DFT results

Formula; Space group; Case; Method; Remark; Result
α-cristobalite SiO2(101) with 4.9 Q³ silanols/nm²; -; "O atom (in a molecule with no bond to the surface; bonded to C; accepting 2 H bonds from O) of intact adsorbed CF3COOH, areal coverage of 0.61 per square nanometer"; HSE06 ΔSCF on r2SCAN+rVV10 geometries; not checked against measurements; O 1s binding energy shift relative to O bonded to C in gas-phase CF3COOH -0.59 eV
cubic yttria; -; O-Si pair (O_i–Si_Y), charge -1, on the Y site with 6 O at 2.25 to 2.33 Å, atom: O with 1 Si at 1.63 Å and 3 Y at 2.28 to 2.30 Å, part of the defect; PBEsol ΔSCF on r2SCAN geometries; such values missed their lab check; EB(O 1s) − EB(O 1s, perfect crystal) 0.59 eV
bare (100)-oriented silicon surface with asymmetric dimers in a primitive (2×2) pattern; -; O atom (bonded to C) of intact adsorbed CO2, areal coverage of 0.85 per square nanometer; PBEsol ΔSCF on r2SCAN+rVV10 geometries; "not checked against measurements; less sure, as electrons probably drifted into a level that the hole pulls down"; O 1s binding energy shift relative to O bonded to C in gas-phase CO2 -5.25 eV
indium zinc oxide (amorphous, 1 In per 3 Zn); -; "O atom (of a hydroxyl; neighbours Zn at 2.08 Å (which has 4 O), Zn at 2.09 Å (4 O), In at 2.32 Å (5 O); H at 0.974 Å; 0.97 Å from the defect) at an O vacancy holding two H (charge +2; as one H on metal and a hydroxyl; the missing O was bonded to 3 In and 1 Zn; nearest metals Zn at 2.1 Å, In at 2.1 Å, In at 2.2 Å, In at 2.7 Å and Zn at 2.8 Å)"; r2SCAN ΔSCF; "a learned potential made the glass; without the cell's charged background, about 0.2 eV higher per unit of positive charge"; ΔEB(O 1s) with respect to the pristine-film O average 1.56 eV
underdense amorphous InGaZnO4 of density 5.24 g/cm³; -; random atom, defect-free; LAK ΔSCF on r2SCAN geometries; "not checked against measurements; a learned potential made the glass"; "average O 1s BE shift for the 4 sites with 1 Ga and 2 Zn nearest neighbors (vs. the O mean in the defect-free film) -0.06 eV; average O 1s BE shift for the 3 sites with 2 In and 1 Ga nearest neighbors (vs. the O mean in the defect-free film) -0.04 eV; average O 1s BE shift for the 7 sites with 2 In and 2 Zn nearest neighbors (vs. the O mean in the defect-free film) -0.24 eV; average O 1s BE shift for the 6 sites with 1 In and 2 Ga nearest neighbors (vs. the O mean in the defect-free film) 0.31 eV; average O 1s chemical shift for oxygen bonded to 1 In, 1 Ga and 1 Zn (13 sites, relative to the mean oxygen binding energy in the defect-free film) -0.14 eV; average O 1s chemical shift for oxygen bonded to 1 In, 1 Ga and 2 Zn (3 sites, relative to the mean oxygen binding energy in the defect-free film) 0.19 eV"
monoclinic HZO (HfZrO4); Pc, No. 7; Hf vacancy (VHf), polar orthorhombic phase, Hf and Zr in alternate (001) planes, charge -4, atom: O with 1 Zr at 1.96 Å and 1 Hf at 1.99 Å, 2.2 Å from the defect; HSE06 ΔSCF on r2SCAN geometries; such values missed their lab check; "ΔEB(O 1s) relative to the same site in the perfect lattice -1.45 eV; O 1s core-level binding energy shift relative to the average over O sites in the perfect crystal -1.69 eV"
SiO2-covered 4H-SiC(11-20); -; "O atom (bonded to 2 Si at 1.65 Å with an angle of 123°; 0.6 Å into the amorphous SiO2 from the interface) in a stack"; HSE06 ΔSCF; "atoms' shifts narrowly missed their lab check; one small model of the interface"; O 1s CLS vs. mean BE inside a-SiO2 -0.78 eV
Al(111) (clean surface); -; O atom (bonded to C, and to Al of the surface) of intact adsorbed acetic acid, areal coverage of 0.91 per square nanometer; r2SCAN ΔSCF on r2SCAN+rVV10 geometries; not checked against measurements; "O 1s XPS chemical shift referenced to O bonded to C in the free AcOH molecule after addition of the adsorbate-free surface's work function -3.06 eV; initial-state term of ΔEB(O 1s) relative to O attached to C in AcOH gas, after adding the work function Φ of the adsorbate-free surface 0.28 eV; final-state effect on the O 1s core-electron binding energy shift from O bonded to C in gaseous AcOH, with energy scales aligned by adding the adsorbate-free surface's work function -3.34 eV"
(111) face of TiN with NH filling all positions of the missing next nitrogen layer; -; "O atom (in ClMoO2; bonded to Mo; accepting 2 H bonds from N; one of 2 alike) of the adsorbed product of the step N-H* + MoO2Cl2 → N-MoO2Cl* + HCl, areal coverage of 1.08 per square nanometer"; PBEsol ΔSCF on r2SCAN+rVV10 geometries; "not checked against measurements; an idealized termination; the product may have lower forms"; O 1s XPS chemical shift referenced to O bonded to Mo in the free MoO2Cl2 molecule after addition of the adsorbate-free surface's work function -5.57 eV
bare m-HfO2(-111) surface; -; O atom (bonded to H and C, and to Hf of the surface) of intact adsorbed HCOOH, areal coverage of 0.76 per square nanometer; HSE06 ΔSCF on r2SCAN+rVV10 geometries; "not checked against measurements; at best metastable, as a reacted form is lower"; O 1s core-level shift (CLS) from the O with H and C as bonded neighbors in an isolated HCOOH molecule -2.49 eV
amorphous phase of In-Ga-Zn-O with 1:1:4 cation stoichiometry; -; "O atom (neighbours Zn at 1.99 Å (which has 4 O), Zn at 2.00 Å (4 O), Zn at 2.02 Å (3 O), Zn at 2.03 Å (3 O); 1.81 Å from the defect) at an O vacancy holding two H (charge 0; as two H on metals; the missing O was bonded to 4 Zn; nearest metals Zn at 1.9 Å, Zn at 2.0 Å, Zn at 2.1 Å, Zn at 2.1 Å and Zn at 3.7 Å)"; LAK ΔSCF on r2SCAN geometries; "not checked against measurements; a learned potential made the glass; includes a lasting rearrangement of the glass"; ΔEB(O 1s) with respect to the pristine-film O average 0.02 eV
bixbyite In2O3; Ia-3; Se on O's site, charge 0, atom: O with 4 In at 2.09 to 2.25 Å, 4.3 Å from the defect; r2SCAN ΔSCF; such values missed their lab check; "EB(O 1s) − EB(O 1s, perfect crystal) 0.32 eV; initial-state O 1s binding-energy shift with respect to the pristine crystal 0.27 eV; final-state contribution to the O 1s core-level shift relative to the perfect crystal 0.05 eV"